{"compound": "LaN₂Rh₂Sr", "space_group": "P4̄m2, tetragonal", "method": "HSE06", "density of states within about 0.4 eV of the Fermi energy [states/eV per atom]": 0.299}
{"compound": "In₆ScY", "space_group": "P4/mmm, tetragonal", "system": "Pb_In (next to 8 In and 4 Y), 1 in 24", "method": "MS-B86bl", "density of states within about 0.4 eV of the Fermi energy [states/eV per atom]": 0.420}
{"compound": "Al₁₂Re", "space_group": "Im3̄, cubic", "system": "In_Al, 8.33% In", "method": "LDA", "density of states within about 0.4 eV of the Fermi energy [states/eV per atom]": 0.252}
{"compound": "CoSiZr", "space_group": "Pnma, orthorhombic", "system": "Ti_Zr, 1 in 8", "method": "HSE12s", "density of states within about 0.4 eV of the Fermi energy [states/eV per atom]": 0.441}
{"compound": "CaSn2", "space_group": "R-3m", "method": "PBEsol", "density of states within about 0.4 eV of the Fermi energy [states/eV per atom]": 0.221}
{"compound": "AgAs₄Ca₂Pd₃", "space_group": "P4̄m2, tetragonal", "method": "r2SCAN+SOC", "density of states within about 0.4 eV of the Fermi energy [states/eV per atom]": 0.340}
{"compound": "Rh₂Ta", "space_group": "P6₃/mmc, hexagonal", "system": "Va_Rh⁰ (14-fold site), 36-atom cell", "method": "PBEsol", "density of states within about 0.4 eV of the Fermi energy [states/eV per atom]": 0.670}
{"compound": "Ba₃O₉Sc₂Ta", "space_group": "P3̄m1, trigonal", "method": "HSE06", "density of states within about 0.4 eV of the Fermi energy [states/eV per atom]": 0.437}
{"compound": "CScSnZr", "space_group": "P6̄m2, hexagonal", "system": "Snᵢ⁰, 32-atom cell", "method": "TM", "density of states within about 0.4 eV of the Fermi energy [states/eV per atom]": 0.357}
{"compound": "YZr2Zn9", "space_group": "C2/m", "system": "Sc substituting for Zr, 1 in 6", "method": "r²SCAN", "density of states within about 0.4 eV of the Fermi energy [states/eV per atom]": 0.614}
{"compound": "Ag₂PtSr₅", "space_group": "P1̄, triclinic", "method": "HSE06", "density of states within about 0.4 eV of the Fermi energy [states/eV per atom]": 0.502}
{"compound": "Al₃CuLa₂Zn₄", "space_group": "P4̄m2, tetragonal", "system": "Cd_Al (4-fold site), 16.7% Cd", "method": "HISS", "density of states within about 0.4 eV of the Fermi energy [states/eV per atom]": 0.407}
{"compound": "Au₆La", "space_group": "C2/c, monoclinic", "system": "La_Au⁰ (site 2 of 3), 28-atom cell", "method": "LDA", "density of states within about 0.4 eV of the Fermi energy [states/eV per atom]": 0.388}
{"compound": "C₃Ge₃Si₄Sn₂", "space_group": "P1, triclinic", "method": "HSE06", "density of states within about 0.4 eV of the Fermi energy [states/eV per atom]": 0.156}
{"compound": "Cu₃O₈V₂", "space_group": "P2₁/c, monoclinic", "system": "Si_V, 1 in 4", "method": "PBEsol", "remark": "not the ground state; doubtful: the moment doesn't fit the electron count, so bands are partly filled on this k-mesh", "density of states within about 0.4 eV of the Fermi energy [states/eV per atom]": 0.306, "spin polarization near E_F [%]": 0.26, "total spin magnetic moment of the cell [Bohr magnetons]": 4.84, "maximum local spin moment [Bohr magnetons]": 0.525}
{"compound": "Ca₄Pd₃Rh", "space_group": "P4/mmm, tetragonal", "system": "Rh_Pd⁰ (site 2 of 3), 32-atom cell", "method": "LDA", "density of states within about 0.4 eV of the Fermi energy [states/eV per atom]": 0.412}
{"compound": "Pd6BiO8", "space_group": "Fm-3m", "system": "neutral Bi-on-Pd antisite, 30-atom cell", "method": "PBEsol", "density of states within about 0.4 eV of the Fermi energy [states/eV per atom]": 0.250}
{"compound": "D022 NbAl3", "space_group": "I4/mmm", "system": "Pb substituting for Nb, 1 in 9", "method": "r²SCAN", "density of states within about 0.4 eV of the Fermi energy [states/eV per atom]": 0.263}
{"compound": "Ag12Zn3Al", "space_group": "P4/mmm", "system": "neutral Zn vacancy (site 1 of 2), 32-atom cell", "method": "r²SCAN", "density of states within about 0.4 eV of the Fermi energy [states/eV per atom]": 0.279}
{"compound": "Al₄ScTa₂", "space_group": "I4/mmm, tetragonal", "system": "Ti_Ta, 1 in 8", "method": "r²SCAN", "density of states within about 0.4 eV of the Fermi energy [states/eV per atom]": 0.473}
{"compound": "Mg₅Sr", "space_group": "P6/mmm, hexagonal", "system": "Pb_Mg (6-fold site), 6.67% Pb", "method": "vdW-DF-C09", "density of states within about 0.4 eV of the Fermi energy [states/eV per atom]": 0.507}
{"compound": "CsSnSb", "space_group": "C2/m", "system": "neutral Sn vacancy, 36-atom cell", "method": "PBEsol", "density of states within about 0.4 eV of the Fermi energy [states/eV per atom]": 0.295}
{"compound": "In₂Se", "space_group": "P6₃/mmc, hexagonal", "system": "Va_Se⁰, 24-atom cell", "method": "HSE12s", "density of states within about 0.4 eV of the Fermi energy [states/eV per atom]": 0.304}
{"compound": "Pd8Al7Ga", "space_group": "Fd-3m", "system": "far pair", "method": "r²SCAN", "density of states within about 0.4 eV of the Fermi energy [states/eV per atom]": 0.321, "E(pair) − E(isolated defects) [eV]": 0.018}
{"compound": "AgCuZr", "space_group": "P6̄m2, hexagonal", "system": "Nb_Zr, 1 in 12", "method": "r²SCAN", "density of states within about 0.4 eV of the Fermi energy [states/eV per atom]": 0.584}
{"compound": "MoS₈Ta₂W", "space_group": "P6̄m2, hexagonal", "method": "HSEsol", "density of states within about 0.4 eV of the Fermi energy [states/eV per atom]": 0.259}
{"compound": "CsTe₅TiU", "space_group": "Pmma, orthorhombic", "method": "PBEsol", "density of states within about 0.4 eV of the Fermi energy [states/eV per atom]": 0.901, "spin polarization near E_F [%]": 59.30, "maximum local spin moment [Bohr magnetons]": 1.742}
{"compound": "CNbSnTi", "space_group": "P3̄m1, trigonal", "system": "Va_Nb⁰, 32-atom cell", "method": "r2SCAN+SOC", "density of states within about 0.4 eV of the Fermi energy [states/eV per atom]": 0.469}
{"compound": "TiPd2", "space_group": "I4/mmm", "system": "In substituting for Ti, 1 in 9", "method": "r2SCAN+D3(BJ)-ATM", "density of states within about 0.4 eV of the Fermi energy [states/eV per atom]": 0.584}
{"compound": "C₈Ta₅Ti₃", "space_group": "C222, orthorhombic", "system": "Va_C⁰ (site 3 of 3), 32-atom cell", "method": "r²SCAN", "density of states within about 0.4 eV of the Fermi energy [states/eV per atom]": 0.288}
{"compound": "S₂Se₂TaW", "space_group": "R3m, rhombohedral", "system": "Br_Se (next to 3 W), 1 in 8", "method": "TM", "remark": "doubtful: the average over energy may be far from the value at the Fermi level itself, and can even change the other way", "density of states within about 0.4 eV of the Fermi energy [states/eV per atom]": 0.387}
{"compound": "RhTi₂", "space_group": "Cmcm, orthorhombic", "system": "Va_Ti⁰ (next to 4 Rh and 10 Ti), 36-atom cell", "method": "BEEF-vdW", "density of states within about 0.4 eV of the Fermi energy [states/eV per atom]": 1.011}